Relaxed structures from a DFT study of Al on Si's site at the Si core of the 30° Shockley partial in SiC (F-43m)

They can include metastable forms and reference structures, such as a clean host or a free molecule. Learned potentials proposed many of the starting structures, and made any amorphous part.

The defect in the dipole's cell (AlC288Si287, charge +1), relaxed in r2SCAN:
576
Lattice="16.4965 -15.1155 0.7512 15.6266 15.1155 -0.6638 0 0 12.3218" pbc="T T T"
C 9.608 7.229 -0.274
Si 20.336 5.352 -0.158
C 20.322 7.227 -0.17
Si 11.406 7.851 -0.191
Si 22.091 7.861 -0.228
C 11.426 9.741 -0.173
Si 13.272 2.824 -0.088
Si 18.611 2.832 -0.067
C 13.224 4.709 -0.141
C 18.572 4.714 -0.118
Si 15.002 5.337 -0.119
C 14.987 7.223 -0.134
Si 16.765 7.851 -0.128
C 16.772 9.737 -0.108
Si 13.22 10.371 -0.114
Si 18.548 10.363 -0.125
C 18.57 12.247 -0.076
Si 11.668 0.3 0.043
Si 16.936 0.311 0.041
C 16.854 2.196 -0.047
C 13.281 12.266 -0.044
Si 15.071 12.895 -0.025
C 9.975 -0.363 0.116
C 15.178 -0.321 0.055
Si 9.989 -2.251 0.229
Si 20.62 -2.199 0.194
C 22.518 -5.336 0.319
C 24.32 -2.765 0.335
Si 8.253 -4.814 0.364
Si 24.316 -4.691 0.385
C 8.274 -2.995 0.359
C 6.464 -5.393 0.451
Si 4.706 -2.235 0.544
Si 26.167 -2.192 0.635
C 4.734 -0.338 0.654
Si 3.047 0.318 0.737
C 31.673 -0.321 0.829
C 26.29 -0.276 0.92
Si 29.921 0.321 0.877
C 3.236 2.209 0.909
Si 5.059 2.819 0.972
Si 26.525 2.912 1.137
C 5.098 4.712 1.057
C 26.543 4.775 1.169
Si 6.905 5.317 1.189
Si 8.71 7.869 1.239
C 7.368 -0.502 1.258
C 8.786 2.144 1.317
C 24.748 2.355 1.265
C 10.525 4.7 1.328
Si 22.988 5.4 1.297
C 22.983 7.26 1.298
Si 10.566 2.809 1.385
Si 21.258 2.855 1.423
C 15.904 4.709 1.43
C 21.234 4.733 1.375
Si 12.314 5.331 1.382
Si 17.675 5.341 1.422
C 12.306 7.22 1.362
C 17.658 7.223 1.408
Si 14.092 7.85 1.403
Si 19.431 7.853 1.381
C 14.108 9.74 1.426
C 19.431 9.731 1.397
Si 15.894 10.369 1.443
C 23.087 -0.309 1.528
C 14.182 2.193 1.477
C 19.512 2.205 1.481
Si 15.95 2.825 1.481
C 15.939 12.26 1.502
Si 17.723 12.893 1.492
C 12.527 -0.325 1.622
C 17.844 -0.319 1.598
Si 9.001 0.269 1.571
Si 14.282 0.31 1.588
Si 19.591 0.321 1.576
Si 24.724 0.533 1.587
C 14.399 -12.899 1.683
Si 16.188 -12.271 1.664
C 16.231 -10.381 1.727
Si 18.019 -9.755 1.74
Si 16.219 -4.72 1.74
C 16.171 -2.834 1.693
Si 12.61 -2.209 1.708
Si 17.937 -2.206 1.693
Si 12.693 -9.729 1.777
C 12.69 -7.853 1.795
C 18.031 -7.864 1.764
Si 14.466 -7.228 1.764
Si 19.82 -7.241 1.8
C 14.445 -5.346 1.753
C 19.81 -5.348 1.783
Si 10.888 -4.731 1.815
Si 21.597 -4.718 1.831
C 10.856 -2.852 1.781
C 21.556 -2.824 1.771
Si 7.359 -2.303 1.839
Si 23.336 -2.171 1.793
C 23.416 -7.887 1.919
Si 9.135 -7.241 1.897
C 9.125 -5.377 1.908
C 25.221 -5.331 1.962
Si 5.576 -4.763 2.007
C 5.59 -2.893 2.034
Si 27.03 -4.73 2.102
Si 5.796 0.273 2.111
C 27.066 -2.829 2.183
Si 28.888 -2.221 2.25
C 2.188 -0.326 2.269
Si 0.442 0.315 2.315
C 29.027 -0.32 2.397
Si 27.303 0.333 2.479
C 5.988 2.152 2.503
C 27.379 2.231 2.637
Si 25.662 5.396 2.732
Si 7.816 2.743 2.78
Si 23.887 2.958 2.835
C 7.813 4.662 2.766
C 23.877 4.804 2.821
Si 9.607 5.318 2.841
C 9.609 7.226 2.806
C 13.221 4.703 2.94
Si 20.338 5.356 2.922
C 14.989 7.222 2.947
C 20.324 7.232 2.912
Si 11.406 7.849 2.887
Si 22.093 7.872 2.855
C 11.423 9.746 2.902
C 11.484 2.182 2.969
C 16.857 2.197 3.035
C 22.165 2.228 2.959
Si 13.266 2.818 2.995
Si 18.614 2.834 3.014
C 18.575 4.716 2.964
Si 15.001 5.335 2.962
Si 16.768 7.852 2.952
C 16.779 9.74 2.973
Si 13.219 10.367 2.966
Si 18.559 10.368 2.955
C 13.265 12.262 3.033
C 18.603 12.259 3.003
C 15.196 -0.321 3.137
C 20.493 -0.311 3.143
Si 11.586 0.302 3.136
Si 16.947 0.313 3.124
Si 22.222 0.338 3.073
Si 15.063 12.894 3.055
C 17.059 -12.904 3.193
Si 13.535 -12.259 3.244
Si 18.858 -12.276 3.208
C 13.511 -2.839 3.247
Si 15.271 -2.206 3.221
C 9.792 -0.343 3.216
C 13.568 -10.372 3.299
C 18.905 -10.384 3.281
Si 20.703 -9.765 3.337
Si 15.35 -9.746 3.277
C 15.355 -7.859 3.3
Si 11.804 -7.229 3.348
Si 17.137 -7.234 3.301
C 11.786 -5.355 3.34
C 17.12 -5.346 3.289
Si 13.553 -4.72 3.294
Si 18.901 -4.722 3.306
C 18.855 -2.832 3.255
Si 9.944 -2.218 3.314
Si 20.629 -2.201 3.274
C 10.032 -7.861 3.409
C 20.721 -7.866 3.355
Si 22.517 -7.243 3.431
C 22.522 -5.331 3.399
C 24.33 -2.748 3.412
C 6.456 -5.373 3.534
Si 8.217 -4.732 3.452
Si 24.319 -4.685 3.465
C 8.18 -2.817 3.451
Si 4.769 -2.243 3.621
Si 26.184 -2.196 3.712
C 4.946 -0.35 3.712
Si 3.145 0.302 3.802
C 31.659 -0.324 3.917
C 26.424 -0.315 4.017
Si 29.919 0.318 3.967
Si 24.785 0.53 3.973
C 3.26 2.197 3.983
Si 5.073 2.808 4.045
C 5.104 4.707 4.13
Si 26.547 2.912 4.213
C 26.553 4.776 4.247
C 24.788 2.346 4.349
Si 6.906 5.315 4.266
Si 8.709 7.867 4.32
C 8.751 2.125 4.417
C 10.518 4.69 4.411
Si 22.991 5.397 4.378
C 12.304 7.215 4.44
C 22.984 7.257 4.379
Si 10.552 2.795 4.473
Si 21.263 2.856 4.496
C 15.904 4.71 4.511
C 21.235 4.733 4.455
Si 12.311 5.326 4.461
Si 17.675 5.341 4.502
C 17.657 7.223 4.49
Si 14.091 7.848 4.482
Si 19.429 7.852 4.463
C 14.108 9.738 4.503
C 19.428 9.729 4.483
Si 15.894 10.368 4.521
C 23.214 -0.271 4.643
C 14.184 2.194 4.556
C 19.517 2.206 4.562
Si 15.951 2.826 4.56
C 15.94 12.259 4.575
Si 17.725 12.894 4.563
Si 16.186 -12.269 4.745
C 12.534 -0.328 4.671
C 17.85 -0.318 4.686
Si 14.285 0.309 4.651
Si 19.599 0.323 4.662
C 14.398 -12.901 4.762
C 16.23 -10.379 4.807
Si 18.018 -9.751 4.821
C 18.032 -7.86 4.845
Si 14.468 -7.227 4.846
C 14.447 -5.345 4.836
Si 16.22 -4.718 4.822
C 10.856 -2.856 4.836
C 16.173 -2.833 4.775
C 21.575 -2.81 4.849
Si 12.61 -2.211 4.775
Si 17.941 -2.205 4.773
Si 8.929 0.262 4.823
Si 12.699 -9.727 4.856
C 12.693 -7.851 4.878
Si 19.822 -7.237 4.881
C 19.815 -5.342 4.863
Si 10.889 -4.734 4.882
Si 21.605 -4.711 4.911
Si 23.367 -2.159 4.885
C 23.416 -7.889 4.997
Si 9.136 -7.243 4.957
C 9.126 -5.381 4.954
C 25.219 -5.333 5.041
Si 5.572 -4.768 5.101
C 5.578 -2.902 5.149
Si 7.337 -2.296 5.102
Si 27.029 -4.739 5.184
C 27.065 -2.842 5.246
Si 28.886 -2.222 5.336
C 2.2 -0.324 5.317
Si 0.449 0.314 5.376
Si 5.72 0.29 5.365
C 29.024 -0.32 5.496
Si 27.298 0.339 5.549
C 5.955 2.176 5.601
C 7.34 -0.49 5.681
C 27.39 2.23 5.716
C 7.807 4.67 5.848
Si 25.663 5.399 5.806
Si 7.797 2.758 5.871
Si 23.894 2.924 5.889
C 23.888 4.779 5.9
Si 9.604 5.319 5.922
C 9.607 7.225 5.886
Si 22.091 7.861 5.936
C 11.5 2.184 6.047
C 22.169 2.237 6.038
C 13.223 4.709 6.021
C 18.573 4.714 6.044
Si 15.001 5.338 6.042
Si 20.336 5.353 6.001
C 14.986 7.223 6.028
C 20.322 7.227 5.992
Si 11.406 7.846 5.965
Si 16.765 7.851 6.033
C 11.426 9.732 5.977
Si 13.219 10.367 6.045
Si 18.547 10.363 6.037
Si 22.263 0.366 6.133
C 16.856 2.197 6.115
Si 13.271 2.825 6.073
Si 18.614 2.833 6.093
C 16.772 9.736 6.054
C 18.57 12.247 6.087
C 13.279 12.262 6.109
Si 15.07 12.893 6.134
C 15.181 -0.319 6.219
C 20.533 -0.307 6.221
Si 11.668 0.3 6.204
Si 16.94 0.312 6.205
C 17.062 -12.905 6.269
Si 13.543 -12.26 6.325
Si 18.862 -12.277 6.283
C 13.502 -2.835 6.328
C 18.859 -2.829 6.331
Si 15.266 -2.204 6.301
Si 20.634 -2.201 6.349
C 9.975 -0.363 6.277
C 13.571 -10.373 6.38
C 18.906 -10.385 6.356
Si 20.704 -9.77 6.414
Si 15.352 -9.746 6.358
C 15.356 -7.859 6.381
C 20.721 -7.87 6.434
Si 11.8 -7.225 6.428
Si 17.138 -7.233 6.382
C 11.777 -5.348 6.421
C 17.122 -5.345 6.369
Si 13.548 -4.718 6.375
Si 18.903 -4.72 6.386
Si 9.988 -2.251 6.39
C 10.024 -7.849 6.489
Si 22.516 -7.247 6.512
C 22.518 -5.336 6.479
Si 8.253 -4.813 6.527
Si 24.315 -4.695 6.549
C 8.274 -2.994 6.521
C 24.321 -2.763 6.497
C 6.464 -5.393 6.615
Si 4.706 -2.234 6.707
Si 26.171 -2.226 6.784
C 4.734 -0.338 6.817
Si 3.047 0.317 6.901
C 26.325 -0.307 7.034
C 31.677 -0.323 7
Si 29.926 0.317 7.048
C 3.236 2.209 7.071
Si 5.058 2.818 7.133
C 5.097 4.711 7.218
Si 26.557 2.911 7.279
C 26.547 4.77 7.322
Si 6.904 5.316 7.35
C 7.368 -0.502 7.419
Si 24.769 0.507 7.371
C 24.781 2.307 7.428
Si 8.708 7.87 7.401
C 8.785 2.144 7.478
Si 10.565 2.809 7.546
C 10.525 4.7 7.49
C 21.236 4.732 7.535
Si 12.313 5.334 7.543
Si 22.994 5.388 7.454
C 12.303 7.224 7.524
C 22.986 7.25 7.46
Si 19.429 7.853 7.542
C 14.181 2.194 7.638
C 19.518 2.205 7.639
Si 15.949 2.826 7.641
Si 21.26 2.858 7.576
C 15.903 4.71 7.591
Si 17.674 5.342 7.582
C 17.657 7.223 7.57
Si 14.09 7.852 7.564
C 14.105 9.741 7.587
C 19.43 9.731 7.559
Si 15.89 10.369 7.604
Si 9.001 0.269 7.732
Si 14.281 0.31 7.749
Si 19.61 0.322 7.738
C 15.934 12.259 7.664
Si 17.719 12.893 7.654
C 14.403 -12.901 7.845
Si 16.19 -12.271 7.827
C 12.527 -0.325 7.783
C 17.858 -0.318 7.759
C 23.201 -0.288 7.763
C 16.231 -10.381 7.888
Si 18.019 -9.755 7.901
Si 12.699 -9.729 7.934
C 18.031 -7.864 7.925
Si 14.468 -7.228 7.924
C 14.447 -5.345 7.913
C 19.809 -5.347 7.943
Si 16.221 -4.719 7.9
C 10.856 -2.852 7.941
C 16.176 -2.833 7.853
C 21.553 -2.817 7.921
Si 12.61 -2.209 7.868
Si 17.944 -2.205 7.851
C 12.691 -7.853 7.955
Si 19.819 -7.242 7.962
Si 10.888 -4.732 7.976
Si 21.596 -4.719 7.992
Si 7.359 -2.303 8.001
Si 23.345 -2.205 7.981
C 23.413 -7.89 8.08
Si 9.136 -7.244 8.056
C 9.125 -5.38 8.069
C 25.216 -5.336 8.122
Si 5.575 -4.763 8.169
C 5.59 -2.893 8.196
Si 27.03 -4.727 8.253
C 27.093 -2.862 8.265
Si 5.797 0.273 8.273
Si 28.862 -2.233 8.401
C 2.186 -0.327 8.434
Si 0.44 0.314 8.481
C 28.99 -0.32 8.559
Si 27.274 0.367 8.649
C 5.988 2.152 8.664
C 27.384 2.251 8.793
Si 7.817 2.744 8.941
C 7.813 4.662 8.927
Si 25.667 5.388 8.889
Si 23.871 2.925 8.993
C 23.888 4.773 8.977
Si 9.606 5.32 9.002
C 9.607 7.228 8.968
Si 11.402 7.859 9.05
Si 22.093 7.87 9.013
C 11.483 2.183 9.13
C 22.155 2.233 9.12
C 13.22 4.706 9.101
C 18.574 4.716 9.123
Si 15 5.337 9.123
Si 20.337 5.356 9.081
C 14.987 7.224 9.108
C 20.323 7.231 9.071
Si 16.766 7.853 9.113
C 16.777 9.74 9.134
C 11.418 9.755 9.066
Si 13.212 10.373 9.127
Si 18.557 10.368 9.116
C 16.857 2.197 9.193
Si 13.265 2.819 9.155
Si 18.613 2.834 9.172
C 13.253 12.267 9.193
C 18.601 12.258 9.164
Si 15.05 12.894 9.215
C 15.195 -0.321 9.294
C 20.52 -0.311 9.305
Si 11.585 0.303 9.296
Si 16.946 0.312 9.28
Si 22.241 0.365 9.25
C 17.058 -12.905 9.357
Si 13.543 -12.253 9.404
Si 18.856 -12.277 9.37
C 18.903 -10.387 9.442
Si 15.352 -9.744 9.438
C 17.12 -5.346 9.45
C 13.512 -2.84 9.407
C 18.856 -2.831 9.416
Si 15.272 -2.206 9.38
Si 20.632 -2.205 9.435
C 9.791 -0.343 9.377
C 13.569 -10.368 9.46
Si 20.7 -9.768 9.498
C 15.355 -7.858 9.461
C 20.715 -7.873 9.516
Si 11.804 -7.232 9.508
Si 17.137 -7.234 9.462
C 11.785 -5.357 9.501
Si 13.553 -4.722 9.454
Si 18.901 -4.722 9.468
Si 9.944 -2.218 9.474
C 10.031 -7.868 9.568
Si 22.509 -7.25 9.592
C 22.505 -5.35 9.56
Si 8.217 -4.733 9.612
Si 24.296 -4.688 9.622
C 8.18 -2.818 9.612
C 24.223 -2.795 9.554
C 6.456 -5.375 9.694
Si 4.767 -2.243 9.782
Al 26.136 -2.212 9.868
C 4.946 -0.35 9.873
Si 3.146 0.302 9.963
C 31.642 -0.323 10.078
C 26.316 -0.214 10.141
Si 29.896 0.319 10.129
C 3.26 2.197 10.145
Si 5.074 2.808 10.206
C 5.104 4.707 10.291
Si 26.546 2.913 10.375
C 26.545 4.772 10.41
Si 6.907 5.316 10.427
Si 24.759 0.535 10.534
C 24.76 2.333 10.524
Si 22.99 5.391 10.536
C 22.984 7.252 10.533
Si 8.709 7.876 10.479
C 8.751 2.126 10.578
Si 10.552 2.796 10.634
C 10.518 4.692 10.572
C 21.233 4.732 10.614
Si 12.31 5.33 10.623
C 12.302 7.222 10.603
C 17.657 7.222 10.65
Si 14.09 7.851 10.644
Si 19.429 7.852 10.623
C 19.428 9.728 10.642
C 14.184 2.194 10.715
C 19.509 2.204 10.719
Si 15.951 2.826 10.72
Si 21.251 2.858 10.666
C 15.904 4.71 10.671
Si 17.674 5.341 10.663
C 14.105 9.742 10.665
Si 15.891 10.369 10.682
C 15.934 12.26 10.735
Si 17.721 12.894 10.723
C 12.534 -0.328 10.83
C 17.843 -0.32 10.837
C 23.183 -0.281 10.839
Si 14.284 0.309 10.81
Si 19.59 0.321 10.821
C 14.39 -12.899 10.927
Si 16.182 -12.269 10.907
C 16.172 -2.834 10.935
Si 12.61 -2.212 10.935
Si 17.939 -2.206 10.934
C 16.227 -10.38 10.969
Si 18.016 -9.753 10.982
Si 12.697 -9.728 11.019
C 12.69 -7.853 11.039
C 18.029 -7.862 11.006
Si 14.467 -7.228 11.007
Si 19.819 -7.24 11.042
C 14.445 -5.346 10.996
C 19.808 -5.346 11.026
Si 10.889 -4.736 11.043
Si 16.219 -4.72 10.983
C 10.856 -2.858 10.996
C 21.553 -2.815 11.022
Si 23.347 -2.191 11.043
Si 8.929 0.262 10.984
Si 9.136 -7.247 11.117
C 9.126 -5.383 11.114
Si 21.597 -4.717 11.073
C 23.415 -7.889 11.158
C 25.217 -5.326 11.201
Si 5.572 -4.768 11.26
C 5.578 -2.902 11.308
Si 7.337 -2.296 11.262
Si 27.029 -4.709 11.355
C 27.099 -2.839 11.487
Si 28.867 -2.225 11.508
C 2.197 -0.324 11.476
Si 0.445 0.315 11.533
Si 5.721 0.29 11.526
C 28.978 -0.313 11.65
Si 27.248 0.374 11.745
C 7.341 -0.49 11.842
C 5.956 2.177 11.762
C 27.376 2.253 11.892
Si 7.798 2.759 12.032
C 7.808 4.671 12.009
Si 25.657 5.398 11.975
Si 23.863 2.937 12.089
C 23.876 4.79 12.058
Si 9.605 5.322 12.083
C 11.501 2.184 12.208
C 22.146 2.229 12.199
Si 22.218 0.348 12.328
C 17.061 -12.905 12.429
Si 18.861 -12.277 12.443
C 20.488 -0.308 12.371
Si 13.534 -12.254 12.491
C 13.568 -10.37 12.542
C 18.906 -10.386 12.517
Si 15.35 -9.745 12.52
C 15.355 -7.86 12.542
Si 17.136 -7.235 12.543
C 17.119 -5.347 12.531
Si 13.547 -4.719 12.536
Si 18.899 -4.722 12.549
C 13.501 -2.835 12.489
C 18.849 -2.833 12.498
Si 15.265 -2.205 12.462
Si 20.704 -9.77 12.575
C 20.721 -7.871 12.595
Si 11.799 -7.226 12.59
C 11.776 -5.349 12.583
C 10.022 -7.85 12.65
Si 22.516 -7.246 12.671
